substrate-free Hf₀.₅Zr₀.₅O₂ film 7 cation layers thick, cut parallel to the (112) plane of the tetragonal P42/nmc crystal, indexed on a 3.6 × 3.6 × 5.2 Å cell, Hf and Zr in alternate planes, bare by r2SCAN+rVV10 (remark: not checked against measurements; the film left that phase as it relaxed, and what it became depends on the search; the k-mesh can miss a band edge) => mean IE of the two faces 6.51 eV, electron affinity χ (two-surface average) 2.54 eV, computed band gap E_g (counting any surface states) 3.97 eV
free-standing (111) slab of cubic (Fm-3m) HfO₂ with 8 cation layers, bare, held to its symmetry by one-shot HSE06 on r2SCAN+rVV10 orbitals and geometries (remark: this method missed its lab check; keeps its phase only while its symmetry is held; the k-mesh can miss a band edge) => IE from the bulk valence band edge (two-face mean) 7.90 eV
free-standing (010) slab of polar orthorhombic (Pca21) ZrO₂ with 6 cation layers, polar axis c, with 4 H2O taken up on each face per 27 Å² cell by r2SCAN+rVV10 (remark: the same calculation in HSE06 missed its lab check; some molecules are loosely bound and turn easily; sensitive to the arrangement of H; the k-mesh can miss a band edge) => ionization energy (IE) from the bulk VBM to the higher of the two faces' vacuum levels 7.74 eV, ionisation energy from the bulk band edge (face with the lower vacuum level) 6.28 eV